Computed values

* an O vacancy near the interface of amorphous SiO2 on amorphous InGaZnO4 (model 2), 5.7 Å into the amorphous SiO2 from interface 2: TASK (remark: one site in one model; one charge is only metastable; includes a wider rearrangement of the stack; the same calculation in HSE06 missed its lab check) thermodynamic transition level ε(+2/+1) relative to the valence band maximum of amorphous InGaZnO4 3.34 eV, thermodynamic transition level ε(+2/0) relative to the valence band maximum of amorphous InGaZnO4 2.77 eV